Simulation summary

Compound & Symmetry & Case & Method & Remark & Result \\
\hline
SeTeW & - & 2D sheet, bilayer, parallel stacking, Se over Te & r2SCAN & doubtful & electron affinity 3.18 eV \\
Mg2Zn2S3Te & Pmm2 & - & PET-MAD-S 1.6+D3(BJ) (machine-learned potential) & - & G$_H$ 24.02 GPa; Young's modulus (Voigt–Reuss–Hill average) 63.66 GPa; highest zone-center phonon frequency of the computed cell 393.9 cm⁻¹ \\
indium sesquitelluride (In$_2$Te$_3$) & - & 2D sheet & PBE+D3(BJ) & - & density of states within about 0.2 eV of the Fermi energy 0.387 states/eV per atom \\
TiTaMo2 & C2/m & - & PBE & - & density of states within about 0.4 eV of the Fermi energy 1.050 states/eV per atom \\
BaSrO4 & Pmmn & 2 + 2 superlattice & PBE & - & V/N 15.7 Å^3/atom \\
Al$_2$AsGa$_2$P$_2$Sb & #81 & periodic 2/2 multilayer & PET-OMat-S (machine-learned potential) & - & V/N 23.6 Å^3/atom \\
AsB$_2$Sb & #160 & - & revPBE & - & conduction-band effective mass 0.30 m_0 \\
AgBi$_2$Cs$_4$Li & #12 & periodic 1/1 multilayer & PBE+D3 & - & calculated energy gap 0.66 eV \\
MoSTe & - & 2D sheet, 180°-twisted bilayer, S-on-Te stacking & LDA & - & adhesion energy between the two layers 0.104 J/m^2 \\
CoCl2 & - & sheet, two layers, parallel, Cl over Co & PBEsol & - & maximum spin magnetic moment on a single atom 2.442 μB \\
ordered W$_{0.5}$Mo$_{0.5}$N & #194 & - & PBE & doubtful: it includes the strain energy of another functional's geometry & formation energy per atom -0.35 eV atom⁻¹ \\
CoHfPZr & #6 & periodic 1/1 multilayer & PBE & - & density of states within about 0.4 eV of the Fermi energy 0.795 states/eV per atom \\